Formula, Case, Method, Remark, Shortest Ru–Al bond length [Å], Maximum Ru–Al bond length [Å], min. Ru-Ru bond distance [Å], Longest Ru-Ru bond distance [Å], Ru(surface)-N(adsorbate) bond distance [Å]
bare RuAl(110) surface, "surface Ru atom (bonded to 6 Al and 4 Ru, and to N of the adsorbate; 0.2 Å above the adsorbate-free surface's top heavy atom; one of 2 alike) beside intact adsorbed SiH(NMe2)3, coverage 1.00 per nm²", r2SCAN+rVV10, "at best metastable, as a reacted form is lower", 2.58, 2.68, 2.97, 3.10, 2.32